Computed values

UO₂Cl (Cmcm) by r²SCAN+rVV10 → bulk modulus 53 GPa
Nb₈Sb (R3̄) by DFT-PBE → bulk modulus 164 GPa